Calculations on the etch step (*Si)SiCl3 → *SiCl + SiCl2(g) (SiCl2 leaving) on Si(111) terminated with one H per outermost Si atom (1.15 nm² surface cell) with ωB97M-V//r2SCAN+rVV10 with a CCSD(T) cluster correction (remark: r2SCAN+rVV10 missed its lab check on barriers) yield an activation barrier of 2.06 eV, a reverse barrier (from the adsorbed products) of 0.39 eV and an overall barrier (largest rise from any state to a later one, desorption included) of 2.06 eV.